Simulation summary

Within B2GP-PLYP-D3(BJ)//ωB97X-D3(BJ), the gas-phase dissociation MeNO2 → CH2NO2 + H (parent molecule: nitromethane) (remark: not checked against measurements) is found to have a bond dissociation energy at 0 K of 4.21 eV.
Mn migration by the vacancy mechanism in Mo2N (I41/amd) (on Mo's site, paired with a vacancy of Mo) was studied in PBEsol on r²SCAN geometries, where its magnetic moment of Mn (at the transition state) equals 1.96 μB.
wurtzite Al0.67Sc0.33N:Si with 12.5% cation-site substitution and 4.17% of cation sites vacant for charge compensation (zero stress, single Al24Sc16Si6N48 SQS, homogeneous polarization switching via the nonpolar h-BN-like phase) was studied in r²SCAN+rVV10, where its mean travel of the anions relative to the cations equals 1.020 Å and its effective charge of an anion over its travel equals -3.06 e.
Within rev-vdW-DF2//r²SCAN+rVV10, the reaction Si-H* + aniline → Si-NHPh* + H2 on β-Si3N4(0001) with Si-H and NH surface densities of 6.0 and 6.0 nm⁻² (supercell area of 1.50 nm²) (remark: r2SCAN+rVV10 missed its lab check on barriers) is found to have an activation barrier (from the adsorbed state) of 2.28 eV and a transition-state energy (relative to the separated reactants) of 1.68 eV.
Within RPBE//r²SCAN+rVV10, the etch step (*O)Si(OH)3 + H2O(g) → *OH + Si(OH)4(g) (H2O breaking the last Si-O back bond; once the site has reacted with 2 H2O) on OH-terminated amorphous SiO2 (4.1 OH nm⁻²) (at the Si atom initially coordinated to four O atoms at 1.61, 1.61, 1.63 and 1.65 Å, breaking the 1.63 Å bond, 1.45 nm² supercell) (remark: not checked against measurements; a better way to the gas may need less; one patch of a glass that a learned potential made; one site of one small amorphous model; the surface is metastable, as it has a lower form) is found to have a desorption energy of the gaseous product of 0.36 eV.
Within HSE06-D3(BJ)//r²SCAN+rVV10, the reaction [C5H7O2]* + MoCl5 → Cl* + [C5H7O2]MoCl4* at a full inhibitor layer of acetylacetone (enol) (bound by Hacac + OH* → C5H7O2* + H2O; 3.1 per nm²), less one molecule per cell, on amorphous Ta2O5 surface with an OH density of 4.7 nm⁻² (supercell area of 1.27 nm²) (remark: not checked against measurements; one patch of a glass that a learned potential made; the slab has a lower form) is found to have a transition-state energy (relative to the separated reactants) of -0.12 eV and an activation barrier (from the adsorbed state) of 1.43 eV.
The reaction HfBr3* + Cl* → Hf vacancy + HfClBr3(g) at a top Hf atom (originally bonded to 4 O and 3 Cl) on chlorinated (-111)-oriented slab of monoclinic HfO2 with 9.2 × 10¹⁴ chlorine atoms per cm² (cell area 1.31 nm²) was studied in r²SCAN+rVV10 (remark: not checked against measurements; includes the strain of a crowded layer; may include a rearrangement of the surface), where its desorption energy of the etch product equals 1.51 eV.
Within r²SCAN+rVV10, one Co atom on substrate-free monolayer 1H-WS2 with a W-centred vacancy including three of its first-shell S atoms (cut from the top face) (adsorbed from above) (remark: this method missed its lab check) is found to have a height above the sheet's mid-plane of -0.26 Å.
an O vacancy with 2 of its neighboring O swapped for 2 N, near the a-HfO2/a-In2O3 interface (within non-crystalline In2O3, 0.6 Å from interface no. 1) was studied in HSE06 (remark: one site in one model; the glass itself may hold the carrier; the defect moves or rebonds away from this site; a nearby site is lower; a lower state of another sort isn't counted; includes a wider rearrangement of the stack; an unsure charge correction; this method missed its lab check), where its transition level above valence band of amorphous In2O3 (+4/+3) equals 0.78 eV.
gaseous Bi(NH2)⁺ (doublet, cation of: amidobismuth) was studied in ωB97X-D3(BJ), where its Bi-N distance equals 2.008 Å.
Within r2SCAN, an O vacancy near the interface of amorphous Al2O3 on amorphous InGa3Zn2O8 (3.9 Å into the amorphous InGa3Zn2O8 from interface 2, at a site bonded to 2 Ga + 1 Zn) (remark: one site in one model; the glass itself may hold the carrier; a lower structure may be missing; the same calculation in HSE06 missed its lab check) is found to have a transition level above valence band of amorphous InGa3Zn2O8 (+2/0) of 1.63 eV.
Within r2SCAN, Ti on Al's site in wurtzite AlN (P63mc) (charge +1) is found to have a displacement of Ti from the lattice site of 0.05 Å.
Within PBEsol on rescaled r²SCAN geometries (VASP), Fe on Ga's site at the intrinsic stacking fault on (111) in GaAs (F-43m) (charge 0) (remark: not checked against measurements) is found to have a segregation energy (on the site nearest the fault plane, negative if bound) of -0.034 eV.
Within HSE06 on r²SCAN geometries, a Zn atom (bonded to 4 O; 3.38 Å from the defect) at interstitial H (charge +1; as a hydroxyl; nearest metals Ga at 2.4 Å, In at 2.6 Å, In at 2.7 Å, In at 3.0 Å and Ga at 3.3 Å) in amorphous multicomponent oxide with In, Ga and Zn cations in a mole ratio of 2:2:1 (remark: such values missed their lab check; a learned potential made the glass; includes a lasting rearrangement of the glass) is found to have a quadrupole coupling C_Q of ⁶⁷Zn of 14.7 MHz.
Within LAK on r²SCAN+rVV10 geometries, P-substituted 2H-MoS2 (P63/mmc, 6.25% of the S sublattice, 2.3×10²¹ dopants/cm³) (layered bulk crystal, periodic neutral dopants, pristine r2SCAN+rVV10 cell, no SOC) (remark: not checked against measurements) is found to have an energy of the conduction valley at K relative to the band edge (undoped host) of 0.039 eV and a change on doping in the energy of the conduction valley at K relative to the band edge of 0.038 eV.
An O atom (bonded to 2 Ga and 1 Zn; 3.28 Å from the defect) at interstitial H (charge +1; as a hydroxyl; nearest metals Zn at 2.4 Å, Ga at 2.5 Å, Zn at 2.7 Å, Zn at 3.3 Å and Zn at 3.3 Å) in amorphous InGaZnO4 with a low mass density of 4.75 g cm⁻³ was studied in LAK on r²SCAN geometries (remark: such values missed their lab check; a learned potential made the glass; includes a lasting rearrangement of the glass; the sign means little, as η is near 1), where its quadrupole coupling C_Q of ¹⁷O equals -4.70 MHz.
Within r2SCAN, an O atom (of a hydroxyl; neighbours Zn at 2.03 Å (which has 4 O), Zn at 2.05 Å (4 O), Zn at 2.17 Å (3 O); H at 0.966 Å; 0.97 Å from the defect) at an O vacancy holding two H (charge +2; as one H on metal and a hydroxyl; the missing O was bonded to 1 In, 2 Ga and 1 Zn; nearest metals Zn at 1.8 Å, In at 2.0 Å, Ga at 2.4 Å, Ga at 2.8 Å and Ga at 3.2 Å) in amorphous In-Ga-Zn oxide (In:Ga:Zn = 1:2:1) (remark: not checked against measurements; a learned potential made the glass; includes a lasting rearrangement of the glass; without the cell's charged background, about 0.2 eV higher per unit of positive charge; with the core hole its sign may differ) is found to have an initial-state O 1s binding-energy shift (relative to its element's mean in the defect-free film) of 1.38 eV and an initial-state O 1s binding-energy shift (relative to the same atom without the defect) of 2.10 eV.
Within r²SCAN + T-matrix and Boltzmann transport, P_Al in alpha-Al2O3 (R-3c) (q = -2, P relaxed off-site, no electron–phonon scattering, defect density 1e20 cm⁻³) (remark: this method missed its lab check on dopants that give free carriers) is found to have a mean phonon-defect scattering rate from the mass change alone (2 THz) of 0.0016 ns⁻¹, a mean phonon-defect scattering rate from the mass change alone (3 THz) of 0.0088 ns⁻¹, a mean phonon-defect scattering rate from the mass change alone (4 THz) of 0.032 ns⁻¹, a mean phonon-defect scattering rate from the mass change alone (6 THz) of 0.28 ns⁻¹, a mean phonon-defect scattering rate from the mass change alone (8 THz) of 1.7 ns⁻¹ and a mean phonon-defect scattering rate from the mass change alone (12 THz) of 2.3 ns⁻¹.
gaseous MoOBr2 (name: dibromooxomolybdenum) was studied in binary-encounter-Bethe (BEB) theory on Hartree-Fock orbitals with an ωB97M-V threshold (remark: not checked against measurements; Hartree-Fock's electronic state may differ from DFT's), where its total electron-impact ionization cross section at 10 eV equals 0.0456 Å², its total electron-impact ionization cross section at 12 eV equals 0.276 Å², its total electron-impact ionization cross section at 15 eV equals 2.01 Å², its total electron-impact ionization cross section at 20 eV equals 5.14 Å², its total electron-impact ionization cross section at 30 eV equals 9.09 Å² and its total electron-impact ionization cross section at 50 eV equals 12.1 Å².
Within optB88-vdW//rev-vdW-DF2, RuF4 adsorbed on Al-terminated RuAl(100) precovered with 11.2 F per nm² (1.07 nm² cell) (remark: the same calculation in rev-vdW-DF2 missed its lab check on clean surfaces; the surface itself rearranges; the layer rearranges into a higher form than its reference, and a lower one may exist) is found to have an adsorption energy (negative if bound) of -5.28 eV and a change in adsorption energy from the clean surface (positive if weaker) of 3.34 eV.
The reaction Ru(dmbd)(CO)3 → Ru(dmbd)(CO)2* + CO* (Ru(dmbd)(CO)3 = tricarbonyl(2,3-dimethylbutadiene)ruthenium) at a full inhibitor layer of acetylacetone (enol) (bound by Hacac → C5H7O2* + ½ H2; 3.4 per nm²), less one molecule per cell, on bare TiN(100) (1.78 nm² cell, gas at 10 Pa) was studied in transition-state theory on rev-vdW-DF2//r²SCAN+rVV10 (remark: not checked against measurements; its electronic state is in doubt; with estimated vibrations), where its Arrhenius activation energy of the reaction from the adsorbed state (250 °C) equals 1.45 eV, its log10 of the rate constant of the reaction from the adsorbed state in s⁻¹ (250 °C) equals -2.2 and its log10 of the forward rate per site in s⁻¹, ignoring the reverse reaction (250 °C) equals -13.8.
an interstitial of Ga within the atomic layer of free-standing single-layer GaTe was studied in r²SCAN+rVV10 (remark: such values missed their lab check), where its transition level above valence band (+1/-1) equals 1.21 eV, its transition level below conduction band (+1/-1) equals 0.64 eV and its transition level relative to the vacuum level (+1/-1) equals -4.33 eV.
Within RPBE//rev-vdW-DF2, CH2NH_ads on ruthenium (10-15) (remark: the same calculation in rev-vdW-DF2 missed its lab check on binding energies) is found to have a harmonic free energy of adsorption at 10 Pa (200 °C) of -0.33 eV, a harmonic free energy of adsorption at 10 Pa (300 °C) of -0.07 eV and a harmonic free energy of adsorption at 10 Pa (400 °C) of 0.19 eV.
Within LAK on r²SCAN geometries, an O atom (bonded to 1 In and 2 Zn; to 1 In and 3 Zn without the defect; 2.52 Å from the defect) at an O vacancy holding one H (charge +1; as H on metal; the missing O was bonded to 2 In and 2 Zn; nearest metals In at 1.9 Å, Zn at 2.5 Å, In at 2.6 Å, Zn at 3.0 Å and Zn at 3.4 Å) in amorphous multicomponent oxide with In, Ga and Zn cations in a mole ratio of 1:1:2 (remark: such values missed their lab check; a learned potential made the glass) is found to have a quadrupole coupling C_Q of ¹⁷O of 3.57 MHz.
An O atom (bonded to 2 In and 2 Zn at 1.91 to 2.26 Å) in amorphous multicomponent oxide with In, Ga and Zn cations in a mole ratio of 5:1:6 (pristine structure from quench run 2) was studied in r²SCAN with semicore states (remark: such values missed their lab check; a learned potential made the glass), where its quadrupole coupling C_Q of ¹⁷O equals 2.97 MHz.
Within PBE0-D3(BJ)//ωB97X-D3(BJ), the electron-attachment-induced cleavage of vapor-phase SbCl2 into neutral SbCl and the atomic chlorine anion (remark: not checked against measurements) is found to have a thermochemical threshold energy at 0 K of -0.27 eV.
Within one-shot HSE06 on r²SCAN+rVV10 orbitals and geometries, a freestanding Hf0.5Zr0.5O2 membrane with (110) faces and 8 cation layers, derived from the polar oIII polymorph (Pca2_1) (polar c axis, alternating Hf and Zr planes, under -3% biaxial strain, clean surfaces) (remark: not checked against measurements) is found to have an energy of the equally strained crystal that it was cut from relative to the bulk monoclinic (P21/c) phase without strain of 156.3 meV per cation.
Within harmonic transition-state theory on RPBE//rev-vdW-DF2, *SiI3N(C(CH3)(NCH3))(CH3) → *Me-amd + *SiI3 on NiSi2(111) (Si-term.) (Me-amd: N,N'-dimethylacetamidinate) (remark: only an estimate, as no saddle converged) is found to have a log10 of the backward rate constant in s⁻¹ (300 °C, per site at unit coverages) of -1.1 and a log10 of the reaction probability per collision from the gas (300 °C) of -16.9.
an O vacancy in amorphous In-Ga-Zn oxide (In:Ga:Zn = 2:1:2) (161-atom sample no. 4, Fermi level at the conduction band minimum, against ½O2) was studied in HISS (remark: a learned potential made the glass; not checked against measurements; corrected for the glass's own relaxation), where its formation energy at the most stable site (charge +2) equals 2.60 eV.
Within r²SCAN+rVV10, a pseudomorphic Rh overlayer on Ni(100) (2-ML overlayer) is found to have a work function of 5.32 eV, a shortest distance from the first layer to substrate Ni of 2.58 Å, a Bader charge per atom of the first layer of -0.05 e, a magnitude of the top layer's Hirshfeld spin moment per atom of 0.14 μB and a top layer's d-band centre relative to the Fermi level of -2.16 eV.
Cu self-diffusion in bulk fcc Cu was studied in PBEsol (remark: the same calculation in r2SCAN missed its lab check), where its formation energy of the Cu vacancy equals 1.26 eV and its formation energy of the Cu self-interstitial equals 3.62 eV.
Within PBE0-D3(BJ) on r²SCAN+rVV10 geometries, one H2O molecule in B- and P-doped silica glass with B:P:Si = 3:2:14 (simulated as Si28B6P4O75) (lowest-energy site in one cell, centered 2.81 Å from the nearest atom of the pristine glass, shortest contact H–O 1.88 Å) (remark: not checked against measurements; the glass is a bond-switching model) is found to have a solution energy (from the free gas, negative if bound) of -0.60 eV.